Calculated properties

Within PET-OMat-S+D3(BJ) (machine-learned potential), Hf₂ZrS₆ (No. 12) (-1.5% biaxial strain in the (001) plane) is found to have an energy relative to the unstrained cell of 3.255 meV/atom and a mean in-plane stress, positive in tension of -1.680 GPa. Within SevenNet-0+D3(BJ) (machine-learned potential), Cu2InGaO4 (Pmma) (+4.5% uniaxial strain along [001]) is found to have an energy relative to the unstrained cell of 10.93 meV/atom and a uniaxial stress, positive in tension of 6.207 GPa. ordered SnS₁.₅Se₀.₅ (No. 44) (+2.4% uniaxial strain along [100]) was studied in PBEsol, where its energy relative to the unstrained cell equals 2.539 meV/atom and its uniaxial stress, positive in tension equals 1.522 GPa. Within PET-MAD-S 1.6 (machine-learned potential), ordered Ge₀.₂₅Si₀.₇₅O₂ (No. 65) (+1.5% biaxial strain in the (001) plane) is found to have an energy relative to the unstrained cell of 5.084 meV/atom and a mean in-plane stress, positive in tension of 6.423 GPa. Sr₃CrN₃ (No. 176) (+3% uniaxial strain along [1-100]) was studied in PET-OMat-S (machine-learned potential), where its energy relative to the unstrained cell equals 1.991 meV/atom and its uniaxial stress, positive in tension equals 0.965 GPa. Within SevenNet-0 (machine-learned potential), ordered Hf₀.₅Zr₀.₅Sn₀.₅Si₀.₅O₄ (No. 47) (+6.75% shear strain between [010] and [100]) is found to have an energy relative to the unstrained cell of 20.59 meV/atom and a shear stress of 8.392 GPa. Within PBEsol, a 2D form of BiSbSe₃ (+1.2% biaxial strain in its plane) is found to have an energy relative to the unstrained cell of 2.168 meV/atom and a mean in-plane stress, positive in tension of 1.029 N/m. InGa₂N₂Sb (No. 44) (-2% biaxial strain in the (001) plane) was studied in PBEsol (remark: doubtful), where its energy relative to the unstrained cell equals 6.852 meV/atom.